DFT results

W2MoSi6 (space group C2/m), (110) surface, 8.5 Å film by GGA-PBE → density of states within about 0.2 eV of the Fermi level 0.384 states/eV per atom
Zr (zirconium), thin (10-10)-oriented layer, about 11 Å thick, with Nb for the outermost Zr by DFT-LDA → density of states within about 0.2 eV of the Fermi level 1.615 states/eV per atom
Mo1 Nb1, thin (100)-oriented layer, about 8 Å thick, with Ta for the outermost Mo by GGA-PBE (remark: doubtful) → density of states within about 0.2 eV of the Fermi level 1.031 states/eV per atom
TiSi (titanium monosilicide) (space group Cmmm), (010) facet, 4.2 Å film by r²SCAN → density of states within about 0.2 eV of the Fermi level 0.370 states/eV per atom
Ag1 Ti2, thin (001)-oriented layer, about 12 Å thick by DFT-LDA → density of states within about 0.2 eV of the Fermi level 1.593 states/eV per atom
In3 Ni2 (space group P-3m1) by GGA-PBE → density of states within about 0.2 eV of the Fermi level 0.330 states/eV per atom
LiOsO3 (lithium osmate) (space group R-3c) by GGA-PBE → density of states within about 0.2 eV of the Fermi level 0.532 states/eV per atom
Sc2Pt3Si2 (space group Pbam), (010) surface, 13.0 Å film by GGA-PBE → density of states within about 0.2 eV of the Fermi level 0.380 states/eV per atom
(001) Mg1 Pb1 surface (space group Pmma), 16.0 Å film by DFT-LDA → density of states within about 0.2 eV of the Fermi level 0.472 states/eV per atom
C3 N1 Ti4 (space group R-3m) by GGA-PBEsol → density of states within about 0.2 eV of the Fermi level 0.206 states/eV per atom
(110) Ge1 Ni1 Pt1 Si1 surface (space group Pmm2), 7.1 Å film by GGA-PBE (remark: doubtful) → density of states within about 0.2 eV of the Fermi level 0.303 states/eV per atom
(110) L10 iron platinum surface (space group P4/mmm), 5.7 Å film by GGA-PBE → density of states within about 0.2 eV of the Fermi level 0.989 states/eV per atom, largest spin moment on one atom 3.070 μB
(001) Ge1 Si1 W1 surface (space group C2/m), 18.3 Å film by GGA-PBEsol → density of states within about 0.2 eV of the Fermi level 0.376 states/eV per atom
2H-tantalum disulphide (space group P63/mmc), nanosheet, 3 layers by GGA-PBE → density of states within about 0.2 eV of the Fermi level 0.731 states/eV per atom
RhCu2 (space group I4/mmm), (001) surface, 16.4 Å film by GGA-PBE → density of states within about 0.2 eV of the Fermi level 1.133 states/eV per atom
Fe2Si (diiron silicide) (space group I4/mmm) by r²SCAN → density of states within about 0.2 eV of the Fermi level 0.663 states/eV per atom, mean Fermi velocity 3.460 10⁵ m/s, spin polarisation near the Fermi level -27.40 %, largest spin moment on one atom 1.811 μB